First-principles data

rutile SnO2, Co atom occupying a Sn lattice site, charge -1, spin 2, about D2h symmetry, nucleus: Sn with 6 O at 2.06 to 2.07 Å, 5.86 Å from the atom with the most spin, mean of 4 alike | PBEsol on HSE06 geometries (remark: the isotropic part lacks core polarization) | isotropic ¹¹⁹Sn hyperfine coupling constant A_iso 2.73 MHz | anisotropic ¹¹⁹Sn hyperfine coupling constant b (A∥ = a + 2b) -0.18 MHz